First-principles data

We ran DFT (PBEsol) on the (321) surface of Ti6IrGa [Pm-3] and found that its surface formation energy is 2.2 J/m².

When a Hg4O16Sn3Tl2Zn3(11-1) slab [P2] is calculated with DFT (r2SCAN), the surface formation energy is 1.0 J/m².

We ran DFT (r2SCAN) on a CsK2LuNb2O8(0001) slab [P-3] (remark: may be polar) and found that its surface formation energy is 0.8 J/m².

We ran DFT (r2SCAN) on the (20-1) facet of TaNb6W3 intermetallic [P21/m] and found that its surface formation energy is 2.9 J/m².

When the (01-18) facet of ZrTa2C2 (zirconium tantalum carbide) [R-3m] is calculated with DFT (r2SCAN), the surface formation energy is 2.6 J/m².

When the (011) facet of NbV2W7 intermetallic [P2/m] is calculated with DFT (r2SCAN), the surface formation energy is 3.5 J/m².

We ran DFT (r2SCAN) on a CdHg3O16PbSn3Zn4(110) slab [P2] and found that its surface formation energy is 0.8 J/m².

We ran DFT (r2SCAN) on the (101) facet of TaNiB (tantalum nickel boride) [Pnma] (NSP calculation) and found that its surface formation energy is 3.6 J/m².

When the (112) surface of MnFe4CoRh2 [P4/nmm] is calculated with DFT (r2SCAN), the surface formation energy is 2.5 J/m².

When an ordered In0.75Ga0.25N(210) slab [Pmn21] is calculated with DFT (r2SCAN), the surface formation energy is 1.5 J/m².

When the (21-31) facet of Ta3Re3Co2B (tantalum rhenium cobalt boride) [P-62m] is calculated with DFT (r2SCAN), the surface formation energy is 3.2 J/m².

We ran DFT (r2SCAN) on a BaCaK2Nb2O8(10-12) slab [P-3m1] and found that its surface formation energy is 0.6 J/m².